Calculated properties

trigonal Ti2SSe3 (space group P3m1) / r2SCAN+rVV10 (remark: doubtful) / density of states within about 0.2 eV of the Fermi level 0.181 states/eV per atom
monoclinic ScAlN2 (space group Cm), -1.5% uniaxial strain along [001] / PET-OMat-S (machine-learned potential) / energy relative to the unstrained cell 0.447 meV/atom / uniaxial stress, positive in tension -0.712 GPa